Simulation summary

| Compound | Space group | Case | measured | Method | Remark | Result |
|---|---|---|---|---|---|---|
| BaSrTi2O6 | Fm-3m | - | Ba0.5Sr0.5TiO3 (alloy, Pm-3m): electronic permittivity = 5.48 (298 K, square of refractive index, film deposited at 50% OMR, refractive index squared), refractive index = 2.37 (film, at 600 nm, 298 K) | DFT-LDA | - | mean electronic relative permittivity 6.586; long-wavelength refractive index (mean over directions) 2.566; birefringence (extraordinary less ordinary index) 0.000 |
| ordered Hf0.5Zr0.5Se2 | P21/m | two-dimensional (2D) nanosheet, 2 layers | - | PBE+D3(BJ) | - | ionization potential 5.46 eV |
| hexagonal close-packed Ru | - | (0001) slab, 4.3 Å film | - | EAM (force field) | - | surface energy 3.03 J/m² |
| Hf2ZrTiS8 | P2/m | neutral S vacancy (next to 2 Hf and 1 Ti), 24-atom cell | - | PBE+D3(BJ) | - | mean outward shift of the defect site's first shell of neighbours 0.101 Å; largest shift of a host atom 0.155 Å |
| Ni2Cu3 | R-3m | - | - | DFT (PBEsol) | - | calculated band gap 0.00 eV |
| ordered PtGe0.5Si0.5 | P21/m | (010) slab, 3.6 Å film | - | DFT (PBE) | doubtful: it includes the strain energy of another functional's geometry | surface energy 0.87 J/m² |
| Rb2NaScF6 | Fm-3m | - | - | DFT (PBEsol) | - | formation energy -3.33 eV per atom |
| ordered Ge0.25Si0.75 | P3m1 | indium-on-silicon substitution (site 8 of 12), 1 in 48 | - | DFT (PBEsol) | doubtful: the moment doesn't fit the electron count, so bands are partly filled on this k-mesh | net spin moment of the cell 0.543 μB; largest spin moment on one atom 0.035 μB |
| LiFeP | P4/nmm | - | - | PET-OMat-S (machine-learned potential) | - | formation energy -0.67 eV per atom |
| HfMoN2 | P-6m2 | - | - | DFT (PBEsol) | - | bulk modulus 314 GPa |
| Ti2HfCN2 | Imm2 | - | - | optB88-vdW | - | density of states within about 0.4 eV of the Fermi level 0.345 states/eV per atom |
| SnSi2Ge3 | P3m1 | - | - | r2SCAN meta-GGA | - | lattice constant a 4.044 Å; lattice constant c 20.09 Å |
| FePt2Ni | P4/mmm | copper-on-nickel substitution, 1 in 8 | - | DFT-LDA | not the ground state | lattice constant a 3.788 Å; lattice constant c 3.588 Å; mean distance from the doped site to its 12 nearest neighbours 2.645 Å; change in volume per atom 0.251 % |
| TiAuCu2 | P4/mmm | (110) slab, 8.9 Å film | - | BLYP | - | net magnetic moment 0.11 μB per atom |
| cubic CdTe | - | manganese-on-cadmium substitution, 1 in 16 | undoped CdTe (F-43m): band gap = 1.56 eV (bulk) | DFT (PBEsol) | - | calculated widest gap near the Fermi level 0.575 eV; calculated gap between filled and empty levels 0.575 eV |
| wurtzite MgTe | P63mc | - | a = 4.53, c = 7.35 Å (wurtzite), density = 3.85 g/cm³ (wurtzite) | DFT (PBEsol) | - | lattice constant a 4.559 Å; lattice constant c 7.408 Å; density 3.784 g/cm³; mean distance to the nearest neighbour 2.786 Å; shortest distance between two atoms 2.786 Å |